First-principles data

Within transition-state theory on rev-vdW-DF2//r2SCAN+rVV10 (no better than guessing on published processes), the initial uptake of HfCl4 after the inhibitor trimethylamine (100 Pa; a layer with a one-molecule gap in each cell wherever it stays) on bare W(110) vs. amorphous Si₃N₄, NH₂ and NH densities 4.3 and 4.3 nm⁻² (precursor supplied at 10 Pa) (remark: this method missed its lab check on sticking probabilities; first steps on ideal surfaces, not a film's selectivity; one patch of a glass that a learned potential made; the limits are for a further step that takes 1 s or no time; the slab has a lower form; this approach missed its lab check on selectivity; uptake on Si3N4 may be too high; uptake on W(110) is rough) is found to have a lower bound on the base-10 logarithm of the uptake rate on W(110) relative to Si₃N₄ at 150 °C of -1.6, a lower bound on the base-10 logarithm of the uptake rate on W(110) relative to Si₃N₄ at 250 °C of -4.8, a lower bound on the base-10 logarithm of the uptake rate on W(110) relative to Si₃N₄ at 350 °C of -6.8, an upper estimate of log10 of the uptake rate on W(110) relative to Si₃N₄ at 150 °C of 0.0, an upper estimate of log10 of the uptake rate on W(110) relative to Si₃N₄ at 250 °C of 0.0 and an upper estimate of log10 of the uptake rate on W(110) relative to Si₃N₄ at 350 °C of 0.0.